First-principles data

Crystal; Method; Remark; Result
the gas-phase ligand exchange MoI4 + AlH(CH3)2 → MoHI3 + Al(CH3)2I; PBE0-D3(BJ)//ωB97X-D3(BJ); not checked against measurements; 298 K reaction enthalpy -29.7 kJ mol⁻¹
the gas-phase silylation GeCl4 + SiH4 → GeCl3SiH3 + HCl; ωB97M-V//ωB97X-D3(BJ); not checked against measurements; "298 K reaction enthalpy 36.2 kJ mol⁻¹; Gibbs free energy change for the reaction at 100 °C and 1 bar 28.4 kJ mol⁻¹; Gibbs free energy change for the reaction at 200 °C and 1 bar 26.6 kJ mol⁻¹; Gibbs free energy change for the reaction at 300 °C and 1 bar 24.7 kJ mol⁻¹; Gibbs free energy change for the reaction at 400 °C and 1 bar 22.8 kJ mol⁻¹"